DFT results

amorphous mixed oxide of indium, gallium and zinc in the atomic proportions 2:2:1, metal with a share of the trapped electrons at interstitial H (charge -1; with two electrons trapped on metals); HSE06 ΔSCF on r2SCAN geometries (remark: not checked against measurements; a learned potential made the glass; without the cell's charged background, about 0.2 eV higher per unit of positive charge; some sites may ionize in a larger cell; some sites aren't minima in HSE06; some sites include a lasting rearrangement of the glass; most sites are probably less stable than at charge +1); core-level In 3d binding-energy shift (relative to its element's mean in the defect-free film, mean over 40 sites where that is In): -0.44 eV; core-level In 3d binding-energy shift (relative to its element's mean in the defect-free film, lowest of 40 sites where that is In): -1.06 eV; core-level In 3d binding-energy shift (relative to its element's mean in the defect-free film, highest of 40 sites where that is In): 0.03 eV
Zn-doped GaAlAs₂ (P-4m2, 6.25% of Ga sites substituted, 6.8×10²⁰ cm⁻³), ordered alloy, neutral dopants in a periodic supercell, undoped r2SCAN lattice parameters, without SOC; DFT-r2SCAN (remark: the same calculation in HSE06 missed its lab check); computed change in the band gap (undoped host with as many holes in jellium): 0.013 eV; rise of the absorption edge (undoped host with as many holes in jellium): 0.275 eV; optical effective mass (undoped host with as many holes in jellium): 0.486 m_e; unscreened plasma energy (undoped host with as many holes in jellium): 1.39 eV